DFT results

Calculations on an In atom (bonded to 5 O; to 6 O without the defect; 2.06 Å from the defect) at an O vacancy (charge +2; the missing O was bonded to 1 In and 2 Ga; nearest metals Ga at 1.8 Å, In at 2.1 Å, Ga at 2.6 Å, Ga at 3.2 Å and In at 3.3 Å) in indium gallium oxide (amorphous, 1 In per 2 Ga) with HSE06 on r2SCAN geometries (remark: such values missed their lab check, which had only other elements; a learned potential made the glass; includes a lasting rearrangement of the glass) yield a C_Q (e²qQ/h) of ¹¹⁵In of -282 MHz.

With HSE06 on r2SCAN geometries, we obtain for an In atom (bonded to 6 O; 3.69 Å from the defect) at interstitial H (charge -1; as a hydroxyl; nearest metals In at 2.6 Å, In at 2.7 Å, In at 3.2 Å, In at 3.2 Å and In at 3.4 Å) in indium zinc oxide (amorphous, 1 In per 1 Zn) (remark: such values missed their lab check, which had only other elements; a learned potential made the glass; it may ionize in a larger cell; metals trap two of the electrons, and in HSE06 such forms are almost never as stable as charge +1) a C_Q (e²qQ/h) of ¹¹⁵In of -213 MHz.

With HSE06 on r2SCAN geometries, we obtain for an In atom (bonded to 5 O; 3.73 Å from the defect) at an O vacancy (charge 0; the missing O was bonded to 1 In and 2 Ga; nearest metals In at 1.3 Å, Ga at 1.6 Å, In at 3.5 Å, Ga at 3.5 Å and Ga at 3.5 Å) in indium gallium oxide (amorphous, 1 In per 1 Ga) (remark: such values missed their lab check, which had only other elements; a learned potential made the glass; includes a lasting rearrangement of the glass; the sign means little, as η is near 1) a C_Q (e²qQ/h) of ¹¹⁵In of 100 MHz.

With r²SCAN, we obtain for an In atom (bonded to 5 O and 1 H; to 6 O without the defect; 1.96 Å from the defect) at an O vacancy holding one H (charge -1; as H on metal; the missing O was bonded to 2 In and 2 Zn; nearest metals Zn at 1.9 Å, In at 2.1 Å, In at 2.3 Å, Zn at 2.7 Å and Zn at 3.2 Å) in indium zinc oxide (amorphous, 1 In per 2 Zn) (remark: such values missed their lab check, which had only other elements; a learned potential made the glass; it may ionize in a larger cell; metals trap two of the electrons, and in HSE06 such forms are almost never as stable as charge +1) a C_Q (e²qQ/h) of ¹¹⁵In of -109 MHz and a quadrupolar asymmetry of 0.81.